{"compound": "AlN", "system": "O-N pair (O_N–N_i), ground-state structure at each charge state q", "method": "HSE06", "remark": "not checked against measurements", "P_min (q = 0), lowest principal value of the elastic dipole tensor P_ij (P > 0 for expansion) [eV]": 7.2, "P_2 (q = 0), elastic dipole tensor eigenvalue with P_1 ≤ P_2 ≤ P_3 (positive for expansion) [eV]": 11.7, "maximum eigenvalue of the elastic dipole tensor P_ij for q = 0 (positive = expansive) [eV]": 17.0}
{"compound": "monoclinic ZrO2", "space_group": "P21/c", "system": "interstitial O, in its lowest form at each charge", "method": "r2SCAN", "remark": "not checked against measurements", "lowest eigenvalue of the elastic dipole tensor in charge state +2, with the Fermi level at the VBM (positive for lattice expansion) [eV]": 2.1, "P_2 (principal elastic dipole components ordered P_1 ≤ P_2 ≤ P_3, positive = expansive), q = +2, E_F = E_VBM [eV]": 6.3, "maximum principal elastic dipole, charge +2, E_F − E_VBM = 0 (positive for expansion) [eV]": 9.7}
{"compound": "zircon-type ZrSiO4", "system": "N dopant on an O site, ground-state structure at each charge state q", "method": "HSE06", "remark": "the supercell may bias an open shell's anisotropy; not checked against measurements", "P_min (q = 0), lowest principal value of the elastic dipole tensor P_ij (P > 0 for expansion) [eV]": 1.3, "P_2 (q = 0), elastic dipole tensor eigenvalue with P_1 ≤ P_2 ≤ P_3 (positive for expansion) [eV]": 3.6, "maximum eigenvalue of the elastic dipole tensor P_ij for q = 0 (positive = expansive) [eV]": 6.7}
{"compound": "C", "space_group": "Fd-3m, cubic", "system": "interstitial Cr, lowest-energy state along the hop path", "method": "r2SCAN", "remark": "a rival form or path lies close; this method missed its lab check", "P_min (q = 0), lowest principal value of the elastic dipole tensor P_ij (P > 0 for expansion) [eV]": 23.2, "P_2 (q = 0), elastic dipole tensor eigenvalue with P_1 ≤ P_2 ≤ P_3 (positive for expansion) [eV]": 43.2, "maximum eigenvalue of the elastic dipole tensor P_ij for q = 0 (positive = expansive) [eV]": 80.2}
{"compound": "HfZrO4", "space_group": "Pc", "system": "interstitial N, an ordered alloy, in its lowest form at each charge", "method": "r2SCAN", "remark": "the same atoms are lower as another defect; not checked against measurements", "lowest eigenvalue of the elastic dipole tensor in charge state -3, with the Fermi level at the VBM (positive for lattice expansion) [eV]": 6.1, "P_2 (principal elastic dipole components ordered P_1 ≤ P_2 ≤ P_3, positive = expansive), q = -3, E_F = E_VBM [eV]": 16.2, "maximum principal elastic dipole, charge -3, E_F − E_VBM = 0 (positive for expansion) [eV]": 26.3}
{"compound": "cubic Y2O3", "system": "Al dopant on an Y site, ground-state structure at each charge state q", "method": "HSE06", "remark": "not checked against measurements", "P_min (q = 0), lowest principal value of the elastic dipole tensor P_ij (P > 0 for expansion) [eV]": -13.7, "P_2 (q = 0), elastic dipole tensor eigenvalue with P_1 ≤ P_2 ≤ P_3 (positive for expansion) [eV]": -13.5, "maximum eigenvalue of the elastic dipole tensor P_ij for q = 0 (positive = expansive) [eV]": -9.0}
{"compound": "argutite (GeO2)", "system": "Al-H pair (Al_Ge–H_i), ground-state structure at each charge state q", "method": "DD-r²SCAN", "remark": "not checked against measurements", "P_min (q = 0), lowest principal value of the elastic dipole tensor P_ij (P > 0 for expansion) [eV]": -0.1, "P_2 (q = 0), elastic dipole tensor eigenvalue with P_1 ≤ P_2 ≤ P_3 (positive for expansion) [eV]": 1.8, "maximum eigenvalue of the elastic dipole tensor P_ij for q = 0 (positive = expansive) [eV]": 8.0}
{"compound": "hexagonal La2O3", "system": "Al-vacancy pair (Al_La–Vac_La), ground-state structure at each charge state q", "method": "HSE06", "remark": "not checked against measurements", "lowest eigenvalue of the elastic dipole tensor in charge state -3, with the Fermi level at the VBM (positive for lattice expansion) [eV]": -7.1, "P_2 (principal elastic dipole components ordered P_1 ≤ P_2 ≤ P_3, positive = expansive), q = -3, E_F = E_VBM [eV]": -1.8, "maximum principal elastic dipole, charge -3, E_F − E_VBM = 0 (positive for expansion) [eV]": 3.4}
{"compound": "3C-SiC", "space_group": "F-43m", "system": "N on C's site next to interstitial H, in its lowest form at each charge", "method": "HSE06", "remark": "not checked against measurements", "P_min (q = 0), lowest principal value of the elastic dipole tensor P_ij (P > 0 for expansion) [eV]": -2.4, "P_2 (q = 0), elastic dipole tensor eigenvalue with P_1 ≤ P_2 ≤ P_3 (positive for expansion) [eV]": -0.3, "maximum eigenvalue of the elastic dipole tensor P_ij for q = 0 (positive = expansive) [eV]": 0.6}
{"compound": "InGaZnO4", "space_group": "P2/m, monoclinic", "system": "N-Sn pair (N_O–Sn_Ga), cation-ordered cell, minimum-energy defect configuration for every charge state", "method": "r2SCAN", "remark": "not checked against measurements", "P_min (q = 0), lowest principal value of the elastic dipole tensor P_ij (P > 0 for expansion) [eV]": 8.3, "P_2 (q = 0), elastic dipole tensor eigenvalue with P_1 ≤ P_2 ≤ P_3 (positive for expansion) [eV]": 9.5, "maximum eigenvalue of the elastic dipole tensor P_ij for q = 0 (positive = expansive) [eV]": 11.6}
{"compound": "BN", "space_group": "F-43m", "system": "N on B's site, in its lowest form at each charge", "method": "DD-r²SCAN", "remark": "not checked against measurements", "P_min (q = 0), lowest principal value of the elastic dipole tensor P_ij (P > 0 for expansion) [eV]": -5.7, "P_2 (q = 0), elastic dipole tensor eigenvalue with P_1 ≤ P_2 ≤ P_3 (positive for expansion) [eV]": -5.7, "maximum eigenvalue of the elastic dipole tensor P_ij for q = 0 (positive = expansive) [eV]": 25.2}
{"compound": "beta-Si3N4", "space_group": "P63/m", "system": "Mg on Si's site next to O on N's site, in its lowest form at each charge", "method": "DD-r²SCAN", "remark": "not checked against measurements", "lowest eigenvalue of the elastic dipole tensor in charge state -1, with the Fermi level at the VBM (positive for lattice expansion) [eV]": 6.6, "P_2 (principal elastic dipole components ordered P_1 ≤ P_2 ≤ P_3, positive = expansive), q = -1, E_F = E_VBM [eV]": 13.7, "maximum principal elastic dipole, charge -1, E_F − E_VBM = 0 (positive for expansion) [eV]": 16.6}
{"compound": "o-HfO2", "space_group": "Pca2_1, orthorhombic", "system": "interstitial Cr, lowest-energy state along the hop path", "method": "HSE06", "remark": "the supercell may bias an open shell's anisotropy; not checked against measurements", "lowest eigenvalue of the elastic dipole tensor in charge state +3, with the Fermi level at the VBM (positive for lattice expansion) [eV]": 15.6, "P_2 (principal elastic dipole components ordered P_1 ≤ P_2 ≤ P_3, positive = expansive), q = +3, E_F = E_VBM [eV]": 21.9, "maximum principal elastic dipole, charge +3, E_F − E_VBM = 0 (positive for expansion) [eV]": 44.2}
{"compound": "bixbyite In2O3", "space_group": "Ia-3, cubic", "system": "Y-vacancy pair (Y_In–Vac_In), lowest-energy state along the hop path", "method": "r2SCAN", "remark": "a rival form or path lies close; not checked against measurements", "lowest eigenvalue of the elastic dipole tensor in charge state -3, with the Fermi level at the VBM (positive for lattice expansion) [eV]": 10.2, "P_2 (principal elastic dipole components ordered P_1 ≤ P_2 ≤ P_3, positive = expansive), q = -3, E_F = E_VBM [eV]": 13.1, "maximum principal elastic dipole, charge -3, E_F − E_VBM = 0 (positive for expansion) [eV]": 18.0}
{"compound": "sapphire (Al2O3)", "system": "vacancy-vacancy pair (Vac_Al–Vac_O), ground-state structure at each charge state q", "method": "DD-r²SCAN", "remark": "the supercell may bias an open shell's anisotropy; not checked against measurements", "P_min (q = 0), lowest principal value of the elastic dipole tensor P_ij (P > 0 for expansion) [eV]": 2.3, "P_2 (q = 0), elastic dipole tensor eigenvalue with P_1 ≤ P_2 ≤ P_3 (positive for expansion) [eV]": 6.5, "maximum eigenvalue of the elastic dipole tensor P_ij for q = 0 (positive = expansive) [eV]": 10.9}
{"compound": "fluorite-type NiSi2", "system": "Zr dopant on a Ni site", "method": "RPBE", "remark": "not checked against measurements", "lowest eigenvalue of the elastic dipole tensor (positive for lattice expansion) [eV]": 16.3, "P_2, elastic dipole tensor eigenvalue with P_1 ≤ P_2 ≤ P_3 (positive for expansion) [eV]": 20.5, "elastic dipole tensor, max. principal value (> 0 for expansion) [eV]": 20.5}